Q: What does r2SCAN+rVV10 give for ZnInAsSe (space group #160)?
A: The vib. free energy (200 K) is -2 meV per atom.

Task: estimate the r2SCAN+rVV10 result for wurtzite GaSb.
Answer: vib. free energy (200 K) -2 meV per atom

Q: What does DFT-r2SCAN give for InSbS4 (space group #74)?
A: The vib. free energy (298 K) is -8 meV per atom.

Task: estimate the DFT-r2SCAN result for Mg4HgS5 (space group #160).
Answer: vib. free energy (298 K) -3 meV per atom

Q: What does r2SCAN+rVV10 give for TeS (space group #19)?
A: The vib. free energy (200 K) is -7 meV per atom.

Task: estimate the DFT-r2SCAN result for Sc6Al2N (space group #225).
Answer: vib. free energy (50 K) 42 meV per atom, vib. free energy (100 K) 40 meV per atom, vib. free energy (200 K) 27 meV per atom, vib. free energy (298 K) 4 meV per atom, vib. free energy (600 K) -107 meV per atom and vib. free energy (1000 K) -313 meV per atom

Task: estimate the DFT-r2SCAN result for Ti6O11(OH)2 (space group #12).
Answer: vib. free energy (600 K) 3 meV per atom

Task: estimate the r2SCAN+rVV10 result for Zn2TeSe (space group #8).
Answer: vib. free energy (200 K) -3 meV per atom